## NbC on nitride planes Al·Al·Al·Al·Al·Al·Al·Al·Al·Al·Al on GaN at +0% strain, In in channel plane 5
LDA results
remark: planes in order from the GaN
2DEG density: 21.0 10¹²/cm²
average ΦB: 2.13 eV
smallest buckling of any nitride plane: 0.55 Å
depth of the confined electron gas: 9.49 Å
intersubband spacing: 0.862 eV

## NbN/AlN/GaN heterostructure at +0% strain with a 6-monolayer barrier and In in plane 4 of the channel
GGA-PBEsol results
remark: planes in order from the GaN
2DEG density: 16.3 10¹²/cm²
smallest buckling of any nitride plane: 0.56 Å
depth of the confined electron gas: 7.71 Å
intersubband spacing: 0.997 eV

## TiN/(AlN)_9/GaN at ε = +0% with In in layer 4 of the channel
LDA results
remark: planes in order from the GaN
2DEG density: 19.3 10¹²/cm²
smallest buckling of any nitride plane: 0.55 Å
depth of the confined electron gas: 7.50 Å
intersubband spacing: 1.01 eV

## TiC on nitride planes Al·Al·Al·Al·Al·Al·Al·Ga·Ga·Ga on GaN at +0.5% strain, In in channel plane 3
LDA results
remark: planes in order from the GaN
2DEG density: 5.86 10¹²/cm²
average ΦB: 2.19 eV
smallest buckling of any nitride plane: 0.55 Å
depth of the confined electron gas: 5.58 Å
intersubband spacing: 0.873 eV